Calculated properties

L12 In3Sc
functional: MACE-MPA-0 (machine-learned potential)
lowest ω_opt(Γ) (< 0 if imaginary): 83.46 cm-1

Sc3InGa2N6 (space group P3m1), -1.2% biaxial strain in the (0001) plane
functional: r2SCAN meta-GGA
lowest ω_opt(Γ) (< 0 if imaginary): 78.01 cm-1
average high-frequency dielectric constant: 8.347
mean long-wavelength refractive index: 2.889

PtNi3Ti2Si2 (space group Pm)
functional: SevenNet-l3i5 (machine-learned potential)
lowest ω_opt(Γ) (< 0 if imaginary): 86.14 cm-1

tetragonal CsO2, at 6 GPa
functional: DFT-LDA
lowest ω_opt(Γ) (< 0 if imaginary): 213.9 cm-1